The O–Ti complex (O(C)–Ti(Si)) in 4H-carborundum (4H polytype, charge +1, spin 1/2, on the hexagonal site of C and the quasi-cubic site of Si, about Cs symmetry, nucleus: C with 3 Si at 1.83 to 1.85 Å and 1 Ti at 2.00 Å, 2.0 Å from the atom with the most spin, mean of 2 alike) was studied in DD-PBE0 on HSE06 geometries, where its isotropic ¹³C hyperfine coupling a equals -9.87 MHz, its axial ¹³C hyperfine coupling b (A∥ = a + 2b) equals 0.61 MHz and its net spin on the atom (in its Voronoi cell) equals -0.004 electrons.
Within DD-PBE0 on HSE06 geometries, the Sn–vacancy pair (Sn(C)–V(C)) in cubic diamond (carbon) (charge 0, spin 1, about D3d symmetry, nucleus: C with 4 C at 1.51 to 1.56 Å, 1.51 Å from the atom with the most spin, mean of 12 alike) is found to have an isotropic ¹³C hyperfine coupling a of -4.03 MHz, an axial ¹³C hyperfine coupling b (A∥ = a + 2b) of 0.68 MHz and a net spin on the atom (in its Voronoi cell) of 0.005 electrons.